compound & symmetry & functional & remark & mixing enthalpy with respect to C2/m Ge2SnF8 and C2/m Ge2SnCl8 [meV atom⁻¹] \\
\hline
Ge2SnCl4F4 & C2/m, No. 12 & HSE & doubtful: it includes the strain energy of another functional's geometry & 8.185 \\